{"compound": "OH-covered amorphous SiO2 (4.1 nm⁻²)", "system": "etch step (*O)3SiF + H2O(g) → (*O)2SiF(OH) + *OH (H2O breaking the Si-O back bond), at a site where one Si atom starts bonded to F at 1.58, O at 1.60, O at 1.61, O at 1.64 Å, 1.45 nm² cell", "method": "transition-state theory on rev-vdW-DF2//r²SCAN+rVV10", "remark": "r2SCAN+rVV10 missed its lab check on barriers; a higher saddle may lie on the way; one patch of a glass that a learned potential made; one site of one small amorphous model; the reference surface relaxed to a lower form; the surface is metastable, as it has a lower form", "log10(rate/s⁻¹) per free site, from the gas at 1 Torr and 25 °C": -8.6, "log10(rate/s⁻¹) per free site, from the gas at 1 Torr and 250 °C": -4.4, "log10(rate/s⁻¹) per free site, from the gas at 1 Torr and 600 °C": -2.0, "base-10 logarithm of the forward rate constant in s⁻¹ at 25 °C, with the adsorbed state as the initial state": -7.4, "base-10 logarithm of the forward rate constant in s⁻¹ at 250 °C, with the adsorbed state as the initial state": 0.8, "base-10 logarithm of the forward rate constant in s⁻¹ at 600 °C, with the adsorbed state as the initial state": 5.2}
{"compound": "Ge(111) with a single hydrogen atom chemisorbed on each first-layer germanium atom", "system": "etch step (*Ge)3GeH + H2O(g) → (*Ge)2GeH(OH) + *GeH (H2O breaking the Ge-Ge back bond), 1.25 nm² cell", "method": "transition-state theory on r²SCAN+rVV10", "remark": "this method missed its lab check on barriers", "log10(r/s⁻¹) for barrier crossing per vacant site from the gas at 1 Torr and 25 °C": -27.3, "log10(r/s⁻¹) for barrier crossing per vacant site from the gas at 1 Torr and 250 °C": -14.5, "log10(r/s⁻¹) for barrier crossing per vacant site from the gas at 1 Torr and 600 °C": -7.5, "log10 of the forward rate constant (s⁻¹) at 25 °C, starting from the adsorbed reactant": -21.2}
{"compound": "Cl/Si(001)-(2×1) with ε∥ = −1.5%", "system": "reaction GeH4(g) + Cl* → H* + GeH3Cl(g) (exchange with a surface group; the two bonds swap partners) at a surface Si atom, 2.29 nm² cell", "method": "transition-state theory on r²SCAN+rVV10", "remark": "not checked against measurements", "log10(rate/s⁻¹) per free site from the gas at 1 Torr, 400 °C": -9.2, "log10(rate/s⁻¹) per free site from the gas at 1 Torr, 600 °C": -6.3, "log10(rate/s⁻¹) per free site from the gas at 1 Torr, 800 °C": -4.5, "log10(rate/s⁻¹) per free site from the gas at 1 Torr, 1000 °C": -3.2}
{"compound": "(0001)-oriented β-Si3N4 covered by NH2 and NH species at respective areal densities of 6.0 and 6.0 per nm²", "system": "etch step (*N)2(*NH)SiF + NH3(g) → (*N)2SiF(NH2)···*NH2 (NH3 adding across the Si-N back bond (to *NH)), 1.50 nm² cell", "method": "transition-state theory on r²SCAN+rVV10", "remark": "this method missed its lab check on barriers; a higher saddle may lie on the way", "log10(r/s⁻¹) for barrier crossing per vacant site from the gas at 1 Torr and 25 °C": -29.7, "log10(r/s⁻¹) for barrier crossing per vacant site from the gas at 1 Torr and 250 °C": -16.1, "log10(r/s⁻¹) for barrier crossing per vacant site from the gas at 1 Torr and 600 °C": -8.7, "log10 of the forward rate constant (s⁻¹) at 25 °C, starting from the adsorbed reactant": -25.6, "log10 of the forward rate constant (s⁻¹) at 250 °C, starting from the adsorbed reactant": -10.1, "log10 of the forward rate constant (s⁻¹) at 600 °C, starting from the adsorbed reactant": -1.8}
{"compound": "Si0.5Ge0.5(100)-(2×1) with its dimer atoms each bearing one H", "system": "etch step H2O2(g) → H2O (near the surface, with no covalent bond to it) + O (on its neighbour Ge and the site's own Si), with the surface's Ge-Si parted (the first reaction of H2O2 near the Si-Ge dimer bond of (*Ge)2(*GeH)SiH), at a site where one Si atom starts bonded to H at 1.49, Ge at 2.38, Ge at 2.39, Ge at 2.44 Å, 1.22 nm² cell", "method": "transition-state theory on HSE06-D3(BJ)//r²SCAN+rVV10", "remark": "r2SCAN+rVV10 missed its lab check on barriers; another bond may react more easily; one random arrangement of the alloy", "log10(rate/s⁻¹) per free site, from the gas at 1 Torr and 25 °C": -12.3, "log10(rate/s⁻¹) per free site, from the gas at 1 Torr and 250 °C": -5.9, "log10(rate/s⁻¹) per free site, from the gas at 1 Torr and 600 °C": -2.3, "base-10 logarithm of the forward rate constant in s⁻¹ at 25 °C, with the adsorbed state as the initial state": -5.5, "base-10 logarithm of the forward rate constant in s⁻¹ at 250 °C, with the adsorbed state as the initial state": 2.0}
{"compound": "otherwise H-covered 4H-SiC(11-20)", "system": "reaction H2O(g) → OH* + H* (dissociative adsorption; OH goes to the Si atom and H to the C atom) at two bonded surface atoms (bare Si and bare C), 1.07 nm² cell", "method": "transition-state theory on r²SCAN+rVV10", "remark": "this method missed its lab check on barriers", "log10(rate/s⁻¹) per free site from the gas at 1 Torr, 1600 °C": 4.8, "base-10 logarithm of the rate constant (s⁻¹) at 1350 °C, with the adsorbed state as the initial state": 12.6, "base-10 logarithm of the rate constant (s⁻¹) at 1600 °C, with the adsorbed state as the initial state": 12.7}